Ga8Se7S [P3m1] by PBE+D3(BJ) => lattice constant a 3.758 Å, lattice constant c 31.69 Å